Calculated properties

sellaite (magnesium difluoride), Au incorporated on the Mg sublattice by r2SCAN with HSE06 band edges (remark: spin-orbit coupling matters here, and is left out; less sure for a partly filled d or f shell; an unsure finite-size correction; the carriers may be the host's own; a charge may not be stable; the host's gap may be too narrow; this method missed its lab check) → transition level above valence band (+2/+1) 0.92 eV, transition level below conduction band (+2/+1) 8.55 eV